Calculated properties

| crystal | space group | case | functional | remark | result |
|---|---|---|---|---|---|
| monoclinic HfO<sub>2</sub> | P2<sub>1</sub>/c, No. 14 | interstitial Pd (Pd<sub>i</sub>) | r²SCAN with HSE06 band edges | - | emission FWHM at 300 K for hole capture in charge state +1 0.71 eV |
| cubic Mg<sub>6</sub>O<sub>8</sub>Ti | Fm-3m, No. 225 | N substitutional on O (N<sub>O</sub>), site 24e at 0.23 0 0 | r²SCAN with HSE06 band edges | - | emission FWHM at 300 K for electron capture in charge state 0 0.72 eV |
| 4H-CSi | - | interstitial Ta (Ta<sub>i</sub>) | HSE | - | emission FWHM at 300 K for hole capture in charge state +1 0.41 eV |
| AlN | - | Hf substitutional on Al (Hf<sub>Al</sub>) | DD-RSH-CAM | further charges may be stable | emission FWHM at 300 K for hole capture in charge state 0 0.68 eV |